Calculated properties

r²SCAN+DMFT at 600 K with no U on the anions, paramagnetic, from the conductivity under 0.5 eV predicts that Mg3Ti4N7 (R3) (double counting: following, bands: r2scan, kelvin: 600, wavelength: 5000) has a DMFT plasma frequency from the optical conductivity below 0.5 eV of 2.95 eV.
r²SCAN+rVV10 gives BaV2O6(001) (C2/m) an ionization energy of 6.63 eV.
DFT (r2SCAN) gives Ti2MoSi2N6 (P63/mmc) a ΔHf of -1.23 eV atom⁻¹.
DFT (r2SCAN) predicts that ScHfRuIr (F-43m) has a bulk modulus of 195 GPa.
r²SCAN with independent particles and HSE06's gap gives GaAl5Te9 (Cm) (gap: HSE06, wavelength: 589, thickness: 500) a variation of the optical absorption onset with polarisation of 1.05 eV, an absorption coefficient at 589 nm of 0.68 per μm, a photovoltaic efficiency limit for an absorber thickness of 500 nm of 17.0 % and an electronic contribution to the relative permittivity at the independent-particle level of 7.24.
hybrid DFT (HSE06) predicts that YTa3O9 (P21/m) has a computed smallest direct gap of 5.09 eV.
DFT (r2SCAN) predicts that MoReB4(10-10) (P-6m2) has an E_surf of 3.12 J/m2.
DFT (r2SCAN) gives CaLa3Rh4O14(101) (Pmma) an E_surf of 1.04 J/m2.
DFT (r2SCAN) gives YAlF6 (Fm-3m) a ΔHf of -4.13 eV atom⁻¹.
r²SCAN+rVV10 gives Sn3SeS2 (Pnma) (temperature: 300) a κL,c(300 K) from DFT (r2SCAN) + phonon BTE of 1.12 W/(m K).
DFT (r2SCAN) predicts that TiTa4Fe6Sb5 (R3m) has a ΔHf of -0.14 eV atom⁻¹.
Ziman's formula (on r²SCAN's electron-phonon coupling, with PBEsol's spin-orbit correction) gives Sc2SbTe (P4/mmm) (spin-orbit: if heavy) a temperature coefficient of the phonon-limited resistivity at 300 K (r2SCAN, with any spin-orbit correction) of 0.360 % per K.
isotropic Eliashberg theory in PBEsol, with spin-orbit coupling gives InPb3Bi (Cm) an isotropic Eliashberg Tc with SOC of 6.7 K.
DFT (r2SCAN) gives Nd4PdGa6Al6 (Im-3m) an average volume per atom of 19.6 A^3/atom.
hybrid DFT (HSE06) predicts that Na2CaCrRe2B6P12 (Cm) has a ΔHf of -0.43 eV atom⁻¹.
r²SCAN+rVV10 gives Sr2RuC18H18Br6 (P-1) a bulk modulus of 41 GPa.
r²SCAN+rVV10 predicts that antifluorite Li2Te has a bulk modulus of 28 GPa.
r²SCAN, from the optical spectrum gives Mg5SiO4 (R-3m) a free-carrier plasma energy of 4.93 eV.
PBEsol, with HSE06's band energies gives ZnAl2SnAs4 (I-42m) (remark: not converged) an electron mobility μn parallel to c (tetragonal, trigonal or hexagonal symmetry) of 1200 cm²/Vs.
DFT (r2SCAN) gives Cs2SnBr2Cl4 (I4/mmm) a ΔHf of -1.68 eV atom⁻¹.
r²SCAN+rVV10 gives CrSiS3 (R-3) (temperature: 300) a four-phonon scattering fraction for heat-carrying modes at 300 K from the Boltzmann transport equation with r2SCAN of 4.4 % and a mean free path above which phonons carry half of the heat at 300 K (Boltzmann transport, r²SCAN) of 129.5 nm.
When Fe2GeS4 (Pnma) is measured, the band gap is 1.36 eV (direct). r²SCANh gives Fe2GeS4 (I-4) a computed smallest direct gap of 1.90 eV, a density ρ of 3.54 g/cm³ and a decomposition energy (negative if stable) of -52 meV/atom.
DFT (r2SCAN) predicts that HgZnSi2As4 (I-4) has an average volume per atom of 22.7 A^3/atom.
DFT (r2SCAN) gives Be6Si4CO12 (I-43m) a bulk modulus of 197 GPa.
DFT (r2SCAN) gives MgAl3GeN5 (Pmn21) (remark: without LO-TO splitting) a maximum zone-center phonon frequency (no LO-TO splitting) of 885 cm-1.
r²SCAN+rVV10 gives NaBi3S5 (P-1) a density ρ of 5.74 g/cm³, a decomposition energy (negative if stable) of 26 meV/atom and an energy of cohesion of 3.31 eV atom⁻¹.
DFT (r2SCAN) predicts that Sc6Si10O29 (C2) has a net spin moment of 0.00 μB per atom.
DFT (PBEsol) predicts that AgTiS2(10-11) (P63/mmc) has an E_surf of 0.56 J/m2.
Experiment gives Ag3Sn (Cu3Ti type (oP8), Pmmn) a density of 9.93 g/cm³. DFT (PBEsol) gives Ag3Sn (Fm-3m) a density ρ of 10.01 g/cm³, a decomposition energy (negative if stable) of 40 meV/atom and a Fermi-level density of states of 0.22 per eV per atom.
DFT (r2SCAN) gives PbAl2O4 (P21) (temperature: 300) a κL,c(300 K) from DFT (r2SCAN) + phonon BTE of 2.28 W/(m K).
DFT (r2SCAN) gives Li8AlN (P3m1) a net spin moment of 0.00 μB per atom.
DFT (r2SCAN) predicts that Heusler YMgZn2(211) has an E_surf of 1.29 J/m2.